Calculated properties

Q: What does vdW-DF3-opt1 give for H_{i} (q = 0) in BaIrRhB2 (I-4m2, tetragonal) (25 atoms per supercell)?
A: The density of states within about 0.4 eV of the Fermi energy is 0.291 states/eV per atom.

Q: What does LDA give for Hf_{Y} (5-fold site) in Y4C5 (Pbam, orthorhombic) (1-in-16 replacement) (remark: doubtful: the cells may differ in a second way, such as a distortion that only some of them made, so their differences needn't come from the stated change)?
A: The density of states within about 0.4 eV of the Fermi energy is 0.318 states/eV per atom.

Q: What does r²SCAN give for a neutral Se-on-W antisite (site 1 of 3) in W3ReS4Se4 (Pmm2) (24-atom cell)?
A: The density of states within about 0.4 eV of the Fermi energy is 0.375 states/eV per atom, the spin polarisation in the vicinity of the Fermi level is 3.34 %, the total magnetic moment per cell is 0.535 Bohr magnetons and the max. atomic spin moment m_s is 0.254 Bohr magnetons.

Task: estimate the PBEsol result for In_{i} (q = 0) in Y3IrPtAgIn3 (P3, trigonal) (27 atoms per supercell).
Answer: density of states within about 0.4 eV of the Fermi energy 0.498 states/eV per atom

Task: estimate the r²SCAN result for Zn_{Pt} in Pt2Al3 (P-3m1, trigonal) (Zn doping level: 5.56%).
Answer: density of states within about 0.4 eV of the Fermi energy 0.164 states/eV per atom

Task: estimate the r²SCAN result for a nanosheet of Zr2TaS6 (remark: doubtful).
Answer: density of states within about 0.4 eV of the Fermi energy 0.399 states/eV per atom

Task: estimate the PBEsol result for V_{Pd} (q = 0) (site 1 of 4) in LaY2Pd9 (P4/mmm, tetragonal) (24 atoms per supercell).
Answer: density of states within about 0.4 eV of the Fermi energy 0.466 states/eV per atom

Q: What does LDA give for a neutral Te vacancy (site 3 of 4) in InBi4Te7 (P-3m1) (36-atom cell)?
A: The density of states within about 0.4 eV of the Fermi energy is 0.310 states/eV per atom.